| Formula | Space group | Theory | Energy of formation [eV per atom] |
|---|---|---|---|
| FeSc4V3O16 | P-4m2, no. 115 | r2SCAN+U | -2.81 |
| Be3GaAlSi6O18 | P-31c, no. 163 | r²SCAN | -2.96 |
| KHf4Nb2N9 | P2/m, no. 10 | r²SCAN | -1.45 |
| CsTlSr2TiNb2O10 | Cc, no. 9 | r²SCAN | -2.92 |
| BaCaBe4N4 | P4/nbm | r²SCAN | -1.21 |
| AgS3 | C2, no. 5 | r2SCAN+rVV10 | 0.04 |
| ordered Cd0.125Zn0.875P2 | C2, no. 5 | r²SCAN | -0.31 |
| La11TcTe12S6 | Cm, no. 8 | r2SCANh | -1.95 |
| Ba4Pd2TiO8 | Immm, no. 71 | HSE | -2.34 |
| VSbO5 | P2_1, no. 4 | r2SCAN+U+rVV10 | -1.90 |
| lithium metavanadate | P-1, no. 2 | r2SCAN+U | -2.42 |
| NaAlTe2 | I4/mcm, no. 140 | r2SCAN+rVV10 | -0.81 |
| MgHfPt5 | P4/mmm | r²SCAN | -0.79 |
| Ba4Zn2O | P4/nmm, no. 129 | r²SCAN | -0.76 |
| ScCo7Ga16 | P1 | r²SCAN | -0.17 |
| Hg4Zn3BeSe8 | C2, no. 5 | r2SCAN+rVV10 | -0.53 |